Simulation summary

RS-DDH gives a neutral Li interstitial in Li2MnTeO6 [C2] (30-atom cell) a calculated gap between filled and empty levels of 1.664 eV, a net spin moment of the cell of 8 μB and a largest spin moment on one atom of 2.909 μB.
HSE06 predicts that a N-for-O substitution (N_O) (site 5 of 6) in Cd3InGaO6 [#160] (16.7% N-doped) has a calculated gap between filled and empty levels of 0.000 eV, a net spin moment of the cell of 1 μB and a largest spin moment on one atom of 0.917 μB.